Formula	Space group	Case	Method	Remark	Result
CH2NCC(a) → CH2(a) + CCN(a), NiSi(111), Ni/Si termination	-	-	harmonic transition-state theory on optB88-vdW//rev-vdW-DF2	the same calculation in rev-vdW-DF2 missed its lab check on barriers	log10 k_f(200 °C) in s⁻¹ 2.4; log10 k_f(300 °C) in s⁻¹ 4.6; log10 k_f(400 °C) in s⁻¹ 6.1; log10 of the reverse rate coefficient in s⁻¹ per surface site at 300 °C, for unit coverages of the reacting species -3.3
low-k organosilicate glass (SiCOH) with a 1:3 CH3:Si ratio (Si30C10O55H30 supercell)	-	reaction Si-O + H2O → Si-OH + H-O of one molecule with one Si-O bond, one bond chosen as representative, 1.62 Å long, coordination 4 O at the attacked Si and 2 Si at the leaving O, angle at that O 132°	rev-vdW-DF2 on r2SCAN+rVV10 geometries	the same calculation in r2SCAN+rVV10 missed its lab check on reaction energies; the glass is a bond-switching model	ΔE_rxn (vs. free molecule + empty glass, negative = favourable) 0.23 eV
gas-phase dissociative attachment (e + CoO(OH)2 → OH⁻ + CoO(OH))	-	-	ωB97M-V//ωB97X-D3(BJ)	not checked against measurements; the double hybrid and the other functionals disagree	0 K thermochemical threshold energy 0.36 eV
Σ9 (114)[1-10] symmetric tilt grain boundary in rock-salt TaC	-	-	r2SCAN + Landauer transport	this method missed its lab check on pure metals' clean boundaries; may not be converged	RA 1.73 fΩ m²; average electron reflection coefficient 64.2 %; Landauer conductance per unit cross-sectional area 0.3713 ×10¹⁵ S/m²
α-quartz GeO2	-	C atom occupying a Ge lattice site, μ_i = μ_i(pure element) for every species	r2SCAN with HSE06 band edges	not checked against measurements	midgap formation energy 3.12 eV; thermodynamically stable charge state at E_F = E_VBM + E_g/2 0.00 e
quartz (SiO2)	P3_221	Fe atom occupying a Si lattice site, charge +1, spin 3/2, about C2 symmetry, nucleus: Si with 4 O at 1.59 to 1.66 Å, 3.21 Å from the atom with the most spin, mean of 2 alike	DD-PBE0 on HSE06 geometries	-	∫(ρ↑ − ρ↓) dV over the atom's Voronoi cell 0.013 electrons
TiIrSi	Pnma	r2SCAN-optimized geometry with lattice parameters b < a < c	HSE06 + Boltzmann transport with a constant mean free path	the same calculation in r2SCAN missed its lab check; a component's sign depends on the scattering that is assumed	ordinary R_H (B ∥ a, B → 0, 295 K) -1.33 ×10⁻¹⁰ m³/C; ordinary R_H at 295 K (H ∥ b, low-field limit, negative if electron-like) 0.008 ×10⁻¹⁰ m³/C; weak-field ordinary Hall constant at 295 K for a c-axis field (positive if hole-like) -0.888 ×10⁻¹⁰ m³/C; orientationally averaged weak-field ordinary Hall coefficient at 295 K -0.736 ×10⁻¹⁰ m³/C
SnBrI2⁻ + I dissociation channel of electron attachment to an isolated SnBrI3 molecule	-	-	r2SCAN-D4//ωB97X-D3(BJ)	not checked against measurements	0 K thermochemical threshold energy -1.62 eV